First-principles data

At the PBEsol on HSE06 geometries level, In on Hf's site next to Zr on Hf's site in monoclinic HfO2 (P21/c) (charge 0, spin 1/2, about C1 symmetry, nucleus: Hf with 7 O at 2.07 to 2.18 Å, 2.07 Å from the atom with the most spin) shows a Voronoi spin population of the atom of -0.012 electrons.